compound, space group, functional, remark, result
As4Se2S3, C2/c, r²SCAN+rVV10, has imaginary modes; without LO-TO splitting, highest zone-center phonon 372 cm-1
W7Mo, R-3m, DFT (r2SCAN), -, percent change of axes for 1 percent of volume (a) 0.34; percent change of axes for 1 percent of volume (c) 0.33